- ordered Sn₀.₅Ge₁.₅SiN₄ (Pm, monoclinic), neutral silicon vacancy (VSi) (site 1 of 2), 28-atom cell: PBE (remark: doubtful) cell spin magnetic moment 4 Bohr magnetons, largest on-site spin moment 0.312 Bohr magnetons
- shandite-type Co₃InSnS₂, antimony incorporated on the tin sublattice (SbSn), 1 in 4: LDA (remark: doubtful: the moment doesn't fit the electron count, so bands are partly filled on this k-mesh) cell spin magnetic moment 0.791 Bohr magnetons, largest on-site spin moment 0.077 Bohr magnetons
- ZrSnSe₄ (zirconium tin selenide) (P-3m1, trigonal), bismuth incorporated on the tin sublattice (BiSn), 1 in 4: LAK (remark: doubtful: the moment doesn't fit the electron count, so bands are partly filled on this k-mesh) cell spin magnetic moment 0.556 Bohr magnetons, largest on-site spin moment 0.055 Bohr magnetons
- L-SbOF (Pnma), neutral Sb vacancy, 24-atom cell: r²SCAN+rVV10 cell spin magnetic moment 1 Bohr magnetons, largest on-site spin moment 0.287 Bohr magnetons